Computed values

crystal	symmetry	case	functional	remark	result	measured
rock-salt InP (001)	-	d_slab = 16.4 Å	vdW-DF-cx	doubtful: it includes the strain energy of another functional's geometry	surface energy 0.6 J/m²	InP (F-43m): surface energy 0.86 J/m² ((110) face, fracture surface energy)
ordered Ge0.5Si0.5O2 (100)	P2_1	d_slab = 4.3 Å	MS2	-	electron affinity 3.8 eV	-